DFT-PBEsol run on Zr2TaS6, neutral zirconium-site vacancy (V_{Zr}) in a sheet, vs. pure elements, 27 atoms/cell finished: defect formation enthalpy ΔHf = 6.52 eV
DFT-PBEsol run on ScCu6Si2 in P4/mmm, neutral silicon-site vacancy (V_{Si}), vs. pure elements, 36 atoms/cell finished: defect formation enthalpy ΔHf = 1.75 eV
DFT-PBEsol run on TiWN2 in P3m1, neutral Ti vacancy (site 2 of 2), 32-atom cell, from the pure elements finished: defect formation enthalpy ΔHf = 3.35 eV
DFT-HSE06 run on Sc4SnC2Se in P-6m2, neutral carbon-site vacancy (V_{C}), vs. pure elements, 32 atoms/cell (remark: doubtful: it includes the strain energy of another functional's geometry) finished: defect formation enthalpy ΔHf = 2.02 eV
SevenNet-l3i5 (machine-learned potential) run on Ag4Cu in I4/mmm, neutral antisite silver on the copper sublattice (Ag_{Cu}), Cu-rich case, periodic cell with 25 atoms finished: defect formation enthalpy ΔHf = -0.04 eV
r2SCAN+rVV10 run on CsLiCu2Br4 in I222, neutral Cs interstitial, 32-atom cell, from the pure elements finished: defect formation enthalpy ΔHf = -0.12 eV
PET-OMat-S+D3(BJ) (machine-learned potential) run on AuAg5Te8 in I-4, neutral Au-on-Ag antisite (next to 4 Te), 28-atom cell, from the pure elements finished: defect formation enthalpy ΔHf = 0.17 eV
TM run on Cd2HgSeTe2 in P3m1, neutral mercury-site vacancy (V_{Hg}) (site 1 of 2), vs. pure elements, 36 atoms/cell (remark: doubtful: it includes the strain energy of another functional's geometry) finished: defect formation enthalpy ΔHf = 1.53 eV